Simulation summary

Formula	Space group	System	Functional	Mean atomic volume [A^3/atom]
Bi3SbS3	P2_1/m	+2% (100) biaxial strain	DFT (PBEsol)	30.5